Calculated properties

PET-OMat-S (machine-learned potential) gives NiAgCu2 (I-4m2) a lowest Γ-point phonon frequency excluding acoustic modes (imaginary reported as negative) of 130.0 cm⁻¹. PET-OMat-S (machine-learned potential) gives Cu1 Mg1 Ni1 Y2 (Cmmm) an E_f of -0.34 eV/atom. DFT (PBEsol) gives Si3C (Imm2) a volume per atom of 14.7 Å^3/atom. r2SCAN+D3(BJ)-ATM gives N2 Nb1 V1 (P-6) a density of states N(E) averaged over approximately EF ± 0.4 eV of 0.139 states/eV per atom. PET-OMat-S (machine-learned potential) predicts that CuAlTe2 (I-42d) has a volume per atom of 28.0 Å^3/atom. DFT (PBEsol) predicts that C54 TiSi2 (010) (thickness t = 6.1 Å) has a surface energy σ of 2.13 J/m2. DFT (PBE) gives Bi substituting for Mg in MgO (Fm-3m) (12.5% Bi) (remark: doubtful) a M_tot per cell of 0.376 Bohr magnetons and a maximum atom-resolved spin moment of 0.039 Bohr magnetons. PBE+D3 gives Ag1 P1 S3 (110) (C2/m) (thickness t = 5.7 Å) (remark: doubtful: it includes the strain energy of another functional's geometry) a surface energy σ of 0.18 J/m2. DFT (PBE) predicts that a neutral Li interstitial in Mg2CdZnTe4 (P3m1) (32-atom cell, from the pure elements) has a formation energy E_f of 0.17 eV. HSE06@PBE predicts that Sb substituting for Zr in HfZrO4 (P-4m2) (1 in 4) (remark: doubtful) has a calculated largest spacing between adjacent energy levels near the Fermi level of 2.592 eV. rSCAN gives a neutral Al-on-Sn antisite in AlSnN2H (P-6m2) (30-atom cell) a calculated largest spacing between adjacent energy levels near the Fermi level of 0.658 eV and a calculated energy gap between occupied and unoccupied states of 0.000 eV. PBE+D3(BJ) predicts that Cu1 H2 Li1 (110) (I-42d) (thickness t = 9.0 Å) has an ionization potential of 4.21 eV. DFT (PBEsol) gives a neutral Si vacancy in ZrBeSi (Cmcm) (under +0.75% of biaxial strain in the (10-10) plane (on the ordered crystal's own axes), 24-atom cell, from the pure elements) a formation energy E_f of 3.79 eV. r2SCAN meta-GGA gives C49 HfSi2 (remark: doubtful: it includes the strain energy of another functional's geometry) an E_f of -0.56 eV/atom. r2SCAN meta-GGA gives a neutral Al vacancy (V_Al) (next to 10 Al and 2 Ni) in Al3 Ni1 (Cmmm) (supercell size: 32 atoms) a density of states N(E) averaged over approximately EF ± 0.4 eV of 0.409 states/eV per atom. DFT (PBE) gives a neutral Al vacancy (V_Al) (site 1 of 2) in Al6 La1 Y1 (P-6m2) (supercell size: 48 atoms) a density of states N(E) averaged over approximately EF ± 0.4 eV of 0.375 states/eV per atom. rVV10 predicts that CrB-type CaSi (100) (Cmcm) (thickness t = 13.5 Å) has a density of states N(E) averaged over approximately EF ± 0.2 eV of 0.505 states/eV per atom. SevenNet-0 (machine-learned potential) predicts that ordered YIn0.5Ga0.5AlN3 (P1) has an E_f of -1.02 eV/atom. DFT (PBEsol) predicts that the (11-20) surface of NaYS2 (R-3m) (3.9 Å film) has an electron affinity (EA) of 2.52 eV. DFT (PBEsol) predicts that ordered In0.4Al0.6As0.6P0.4 (Imm2) has a mean nearest-neighbour (NN) distance of arsenic for a coordination number of 4 of 2.530 Å. DFT (PBE) gives ordered Hf0.5Ti0.5N (P4/nmm) a lowest Γ-point phonon frequency excluding acoustic modes (imaginary reported as negative) of 114.4 cm⁻¹. r2SCAN meta-GGA gives a neutral Ge-on-Mg antisite (Ge_Mg) in Ge1 Mg1 O3 (R32) (pure-element reservoirs, 40-atom supercell) (remark: doubtful: it includes the strain energy of another functional's geometry) a formation energy E_f of 5.80 eV. DFT (PBE) predicts that a neutral As vacancy (V_As) (site 3 of 4) in a sheet of As2 S3 (supercell size: 20 atoms) (remark: doubtful) has a WF of 4.76 eV. SevenNet-0 (machine-learned potential) gives Cd2 Cu3 Mg1 P4 (P-42m) an incompressibility of 80 GPa. DFT (PBE) gives C2 Tl1 V1 (11-20) (R3m) (thickness t = 3.5 Å) an ionization potential of 4.07 eV. PBE+D3 predicts that a 2D slab of Sb2 Te3 (R-3m) (2-layer) has a hole effective mass mh* harmonically averaged over directions of 0.130 mₑ. PET-OMat-S (machine-learned potential) gives a neutral Ga vacancy (V_Ga) (site 2 of 4) in Ga2 N3 Sc1 (P3m1) (pure-element reservoirs, 48-atom supercell) a formation energy E_f of 6.56 eV. DFT (PBE) gives a 2D slab of Nb1 S2 Se2 V1 (remark: doubtful: the cell and its end members may not have kept one structure) an alloy formation energy referenced to the corresponding VSSe and NbSSe sheets of 3.901 meV/atom. MACE-MPA-0 (machine-learned potential) gives a neutral Ti vacancy (Vac_Ti) in Cu3 In3 Ti1 V1 (P4mm) (pure-element reservoirs, 32-atom supercell) a formation energy E_f of 0.92 eV. rVV10 gives ordered Sn0.5Si0.5C (P-6m2) a volume per atom of 18.0 Å^3/atom. PET-MAD-S 1.6 (machine-learned potential) gives Zn3STe2 (Cm) a Hill-averaged shear modulus GH of 26.14 GPa, an E_Hill of 67.52 GPa, a ν_VRH of 0.291, a longitudinal sound velocity vl (polycrystalline) of 4.099 km/s, a polycrystalline transverse sound velocity of 2.224 km/s and a Debye temperature from elastic constants of 251.6 K. revPBE predicts that Ni1 Pd1 Si2 (100) (Pmn2_1) (thickness t = 5.1 Å) (remark: doubtful: it includes the strain energy of another functional's geometry) has a surface energy σ of 1.49 J/m2.